First-principles data

We ran DFT-r2SCAN on CaHf4N6 in Cmcm and found that its Pugh's ductility index (B/G) is 1.68, its longitudinal wave velocity is 5.93 km s⁻¹, its transverse speed of sound is 3.42 km s⁻¹, its average sound velocity is 3.79 km s⁻¹, its θ_D is 485 K and its minimum lattice contribution to the thermal conductivity is 1.3 W/(m·K).
When C5H9CdClN2S3 in P-1 is calculated with r2SCAN+rVV10, the Pugh's ductility index (B/G) is 2.37, the longitudinal wave velocity is 3.29 km s⁻¹, the transverse speed of sound is 1.71 km s⁻¹, the average sound velocity is 1.91 km s⁻¹, the θ_D is 241 K and the minimum lattice contribution to the thermal conductivity is 0.67 W/(m·K).
When La4BiSb2Te in P2/m is calculated with r2SCAN+rVV10 (remark: metallic, and in good metals electrons carry most of the heat), the Pugh's ductility index (B/G) is 1.78, the longitudinal wave velocity is 3.86 km s⁻¹, the transverse speed of sound is 2.19 km s⁻¹, the average sound velocity is 2.43 km s⁻¹, the θ_D is 222 K and the minimum lattice contribution to the thermal conductivity is 0.43 W/(m·K).
When CaYMg2 in P4/mmm is calculated with DFT-r2SCAN (remark: metallic, and in good metals electrons carry most of the heat), the Pugh's ductility index (B/G) is 1.61, the longitudinal wave velocity is 5.01 km s⁻¹, the transverse speed of sound is 2.92 km s⁻¹, the average sound velocity is 3.24 km s⁻¹, the θ_D is 312 K and the minimum lattice contribution to the thermal conductivity is 0.63 W/(m·K).
We ran DFT-r2SCAN on SrLa3Pd8 in R3m (remark: metallic, and in good metals electrons carry most of the heat) and found that its Pugh's ductility index (B/G) is 3.47, its longitudinal wave velocity is 4.00 km s⁻¹, its transverse speed of sound is 1.82 km s⁻¹, its average sound velocity is 2.05 km s⁻¹, its θ_D is 225 K and its minimum lattice contribution to the thermal conductivity is 0.58 W/(m·K).
When Eu2BN2I in P21/m is calculated with DFT-r2SCAN, the Pugh's ductility index (B/G) is 2.32, the longitudinal wave velocity is 3.25 km s⁻¹, the transverse speed of sound is 1.70 km s⁻¹, the average sound velocity is 1.90 km s⁻¹, the θ_D is 199 K and the minimum lattice contribution to the thermal conductivity is 0.46 W/(m·K).
We ran r2SCAN+rVV10 on Y3Te2S2 in C2/m (remark: metallic, and in good metals electrons carry most of the heat) and found that its Pugh's ductility index (B/G) is 1.82, its longitudinal wave velocity is 4.43 km s⁻¹, its transverse speed of sound is 2.49 km s⁻¹, its average sound velocity is 2.77 km s⁻¹, its θ_D is 273 K and its minimum lattice contribution to the thermal conductivity is 0.57 W/(m·K).
We ran DFT-r2SCAN on RuZn3 in I4/mmm (remark: metallic, and in good metals electrons carry most of the heat) and found that its Pugh's ductility index (B/G) is 2.11, its longitudinal wave velocity is 5.22 km s⁻¹, its transverse speed of sound is 2.81 km s⁻¹, its average sound velocity is 3.14 km s⁻¹, its θ_D is 392 K and its minimum lattice contribution to the thermal conductivity is 1.1 W/(m·K).
When SmMnSi2 in Cmcm is calculated with DFT-r2SCAN (remark: metallic, and in good metals electrons carry most of the heat), the Pugh's ductility index (B/G) is 1.27, the longitudinal wave velocity is 5.51 km s⁻¹, the transverse speed of sound is 3.41 km s⁻¹, the average sound velocity is 3.76 km s⁻¹, the θ_D is 428 K and the minimum lattice contribution to the thermal conductivity is 1.0 W/(m·K).
We ran DFT-r2SCAN on Ba2AgIrO6 in Fm-3m (remark: metallic, and in good metals electrons carry most of the heat) and found that its Pugh's ductility index (B/G) is 2.95, its longitudinal wave velocity is 4.42 km s⁻¹, its transverse speed of sound is 2.14 km s⁻¹, its average sound velocity is 2.40 km s⁻¹, its θ_D is 294 K and its minimum lattice contribution to the thermal conductivity is 0.82 W/(m·K).
We ran DFT-r2SCAN on Y2RuRhAl in Imm2 (remark: metallic, and in good metals electrons carry most of the heat) and found that its Pugh's ductility index (B/G) is 3.03, its longitudinal wave velocity is 4.93 km s⁻¹, its transverse speed of sound is 2.36 km s⁻¹, its average sound velocity is 2.65 km s⁻¹, its θ_D is 291 K and its minimum lattice contribution to the thermal conductivity is 0.73 W/(m·K).
When KLiMn2Si4O12 in C2/m is calculated with r2SCAN+U, the Pugh's ductility index (B/G) is 2.47, the longitudinal wave velocity is 6.04 km s⁻¹, the transverse speed of sound is 3.10 km s⁻¹, the average sound velocity is 3.47 km s⁻¹, the θ_D is 454 K and the minimum lattice contribution to the thermal conductivity is 1.3 W/(m·K).
When MoPd5 in Cmmm is calculated with DFT-r2SCAN (remark: metallic, and in good metals electrons carry most of the heat), the Pugh's ductility index (B/G) is 2.40, the longitudinal wave velocity is 5.15 km s⁻¹, the transverse speed of sound is 2.67 km s⁻¹, the average sound velocity is 2.98 km s⁻¹, the θ_D is 361 K and the minimum lattice contribution to the thermal conductivity is 0.96 W/(m·K).
We ran DFT-r2SCAN on Co5NiGa6 in Cmmm (remark: metallic, and in good metals electrons carry most of the heat) and found that its Pugh's ductility index (B/G) is 2.12, its longitudinal wave velocity is 5.67 km s⁻¹, its transverse speed of sound is 3.05 km s⁻¹, its average sound velocity is 3.41 km s⁻¹, its θ_D is 446 K and its minimum lattice contribution to the thermal conductivity is 1.3 W/(m·K).
We ran DFT-r2SCAN on CaTi(PO4)2 in C2/c and found that its Pugh's ductility index (B/G) is 1.52, its longitudinal wave velocity is 6.86 km s⁻¹, its transverse speed of sound is 4.06 km s⁻¹, its average sound velocity is 4.50 km s⁻¹, its θ_D is 583 K and its minimum lattice contribution to the thermal conductivity is 1.6 W/(m·K).
We ran DFT-r2SCAN on Mg3Ni4Ga2 in C2/m (remark: metallic, and in good metals electrons carry most of the heat) and found that its Pugh's ductility index (B/G) is 2.31, its longitudinal wave velocity is 4.95 km s⁻¹, its transverse speed of sound is 2.60 km s⁻¹, its average sound velocity is 2.90 km s⁻¹, its θ_D is 350 K and its minimum lattice contribution to the thermal conductivity is 0.93 W/(m·K).
When ZrZn2Al in P4/mmm is calculated with DFT-r2SCAN (remark: metallic, and in good metals electrons carry most of the heat), the Pugh's ductility index (B/G) is 1.42, the longitudinal wave velocity is 5.83 km s⁻¹, the transverse speed of sound is 3.52 km s⁻¹, the average sound velocity is 3.89 km s⁻¹, the θ_D is 455 K and the minimum lattice contribution to the thermal conductivity is 1.1 W/(m·K).
When U4Re7Si6 in Im-3m is calculated with DFT-r2SCAN (remark: metallic, and in good metals electrons carry most of the heat), the Pugh's ductility index (B/G) is 1.78, the longitudinal wave velocity is 5.08 km s⁻¹, the transverse speed of sound is 2.88 km s⁻¹, the average sound velocity is 3.20 km s⁻¹, the θ_D is 376 K and the minimum lattice contribution to the thermal conductivity is 0.94 W/(m·K).
We ran r2SCAN+rVV10 on Rb2HgSe2 in Ibam and found that its Pugh's ductility index (B/G) is 3.14, its longitudinal wave velocity is 2.49 km s⁻¹, its transverse speed of sound is 1.18 km s⁻¹, its average sound velocity is 1.33 km s⁻¹, its θ_D is 121 K and its minimum lattice contribution to the thermal conductivity is 0.25 W/(m·K).
We ran DFT-r2SCAN on Sr2TaIr4Ge3 in P-4m2 (remark: metallic, and in good metals electrons carry most of the heat) and found that its Pugh's ductility index (B/G) is 2.35, its longitudinal wave velocity is 4.19 km s⁻¹, its transverse speed of sound is 2.19 km s⁻¹, its average sound velocity is 2.45 km s⁻¹, its θ_D is 272 K and its minimum lattice contribution to the thermal conductivity is 0.66 W/(m·K).
We ran DFT-r2SCAN on Cu2ZnSiTe2Se2 in Fmm2 and found that its Pugh's ductility index (B/G) is 2.15, its longitudinal wave velocity is 4.28 km s⁻¹, its transverse speed of sound is 2.29 km s⁻¹, its average sound velocity is 2.56 km s⁻¹, its θ_D is 265 K and its minimum lattice contribution to the thermal conductivity is 0.60 W/(m·K).
When Mg3Rh4Ga in R-3m is calculated with DFT-r2SCAN (remark: metallic, and in good metals electrons carry most of the heat), the Pugh's ductility index (B/G) is 1.95, the longitudinal wave velocity is 5.57 km s⁻¹, the transverse speed of sound is 3.07 km s⁻¹, the average sound velocity is 3.42 km s⁻¹, the θ_D is 420 K and the minimum lattice contribution to the thermal conductivity is 1.1 W/(m·K).
When CaCuScSe3 in P2_1/m is calculated with DFT-r2SCAN, the Pugh's ductility index (B/G) is 2.02, the longitudinal wave velocity is 4.45 km s⁻¹, the transverse speed of sound is 2.43 km s⁻¹, the average sound velocity is 2.71 km s⁻¹, the θ_D is 288 K and the minimum lattice contribution to the thermal conductivity is 0.66 W/(m·K).
We ran r2SCAN+rVV10 on Ca3SnTe4 in P4/mmm and found that its Pugh's ductility index (B/G) is 1.60, its longitudinal wave velocity is 4.03 km s⁻¹, its transverse speed of sound is 2.35 km s⁻¹, its average sound velocity is 2.61 km s⁻¹, its θ_D is 244 K and its minimum lattice contribution to the thermal conductivity is 0.48 W/(m·K).
When Co2O3F in Cmce is calculated with r2SCAN+U, the Pugh's ductility index (B/G) is 2.09, the longitudinal wave velocity is 7.76 km s⁻¹, the transverse speed of sound is 4.19 km s⁻¹, the average sound velocity is 4.68 km s⁻¹, the θ_D is 652 K and the minimum lattice contribution to the thermal conductivity is 2.0 W/(m·K).
When LuN in Fm-3m is calculated with DFT-r2SCAN, the Pugh's ductility index (B/G) is 1.20, the longitudinal wave velocity is 5.77 km s⁻¹, the transverse speed of sound is 3.62 km s⁻¹, the average sound velocity is 3.99 km s⁻¹, the θ_D is 501 K and the minimum lattice contribution to the thermal conductivity is 1.3 W/(m·K).
When CePt3B in P4mm is calculated with DFT-r2SCAN (remark: metallic, and in good metals electrons carry most of the heat), the Pugh's ductility index (B/G) is 2.71, the longitudinal wave velocity is 4.21 km s⁻¹, the transverse speed of sound is 2.09 km s⁻¹, the average sound velocity is 2.35 km s⁻¹, the θ_D is 275 K and the minimum lattice contribution to the thermal conductivity is 0.72 W/(m·K).
We ran DFT-r2SCAN on Sc6GeC2S3 in C2/m (remark: metallic, and in good metals electrons carry most of the heat) and found that its Pugh's ductility index (B/G) is 1.43, its longitudinal wave velocity is 7.41 km s⁻¹, its transverse speed of sound is 4.46 km s⁻¹, its average sound velocity is 4.93 km s⁻¹, its θ_D is 574 K and its minimum lattice contribution to the thermal conductivity is 1.4 W/(m·K).
We ran DFT-r2SCAN on SrRh2Bi2 in P2_1/m (remark: metallic, and in good metals electrons carry most of the heat) and found that its Pugh's ductility index (B/G) is 6.35, its longitudinal wave velocity is 3.26 km s⁻¹, its transverse speed of sound is 1.18 km s⁻¹, its average sound velocity is 1.34 km s⁻¹, its θ_D is 138 K and its minimum lattice contribution to the thermal conductivity is 0.37 W/(m·K).
We ran DFT-r2SCAN on Ti2V4Ga3N3 in C2/c (remark: metallic, and in good metals electrons carry most of the heat) and found that its Pugh's ductility index (B/G) is 1.34, its longitudinal wave velocity is 6.94 km s⁻¹, its transverse speed of sound is 4.25 km s⁻¹, its average sound velocity is 4.69 km s⁻¹, its θ_D is 608 K and its minimum lattice contribution to the thermal conductivity is 1.6 W/(m·K).
We ran DFT-r2SCAN on BaCrO4 in P2_1/c and found that its Pugh's ductility index (B/G) is 2.34, its longitudinal wave velocity is 4.40 km s⁻¹, its transverse speed of sound is 2.30 km s⁻¹, its average sound velocity is 2.57 km s⁻¹, its θ_D is 302 K and its minimum lattice contribution to the thermal conductivity is 0.78 W/(m·K).
When Ag3Au2Zn2 in Immm is calculated with DFT-r2SCAN (remark: metallic, and in good metals electrons carry most of the heat), the Pugh's ductility index (B/G) is 4.22, the longitudinal wave velocity is 3.49 km s⁻¹, the transverse speed of sound is 1.48 km s⁻¹, the average sound velocity is 1.67 km s⁻¹, the θ_D is 195 K and the minimum lattice contribution to the thermal conductivity is 0.55 W/(m·K).